Simulation summary

Crystal & Space group & Functional & Mean atomic volume [Å3/atom] \\
\hline
V2Al2B & Amm2 & r²SCAN & 13.3 \\
trigonal TaAlN$_2$ & P3m1, No. 156 & PET-OMat-S (machine-learned potential) & 11.9 \\
Y4Co2In3Ga & Cm & PBEsol & 21.8 \\
monoclinic YHf$_5$N$_6$ & C2/m, No. 12 & PET-OMat-S (machine-learned potential) & 12.0 \\